DFT results

At the r²SCAN+rVV10 level, Sr3As4 [Fdd2] shows a bulk modulus K of 43 GPa.